Calculated properties

- Ba₂H₃Br (P3̄m1), S_Br defect, 1 of 9 replaced: r2SCAN+D4 (remark: doubtful: the k-mesh, or the interpolation on it, may be too coarse) net spin moment of the cell 0.490 μB, largest spin moment on one atom 0.052 μB
- Li₃TaO₄ (P2/c), V_Li (q = 0) defect (site 6 of 6), 48-site supercell: SCAN net spin moment of the cell 1 μB, largest spin moment on one atom 0.161 μB
- Sr₂PdTeO₆ (C2/m), Na_Sr defect, 1 of 6 replaced: B3LYP (remark: doubtful) net spin moment of the cell 0.500 μB, largest spin moment on one atom 0.100 μB
- MnZnTi₂O₆ (R3), V_Zn (q = 0) defect, 40-site supercell: r2SCAN meta-GGA net spin moment of the cell 18 μB, largest spin moment on one atom 4.215 μB
- Y₂LuScO₆ (P6̄m2), Yᵢ (q = 0) defect, 30-site supercell: r2SCAN meta-GGA (remark: doubtful: the moment doesn't fit the electron count, so bands are partly filled on this k-mesh) net spin moment of the cell 0.750 μB, largest spin moment on one atom 0.032 μB
- Ba3NiO4 (R-3c), Rb substituting for Ba, 1 in 12: r2SCAN+rVV10 net spin moment of the cell 9 μB, largest spin moment on one atom 1.520 μB
- monoclinic InVO4 (C2/m), Ge substituting for O (site 4 of 5), 1 in 16: DFT-LDA net spin moment of the cell 2 μB
- SrHfO3 (R-3), neutral Sr vacancy, 30-atom cell: r2SCAN meta-GGA (remark: doubtful) net spin moment of the cell 1.997 μB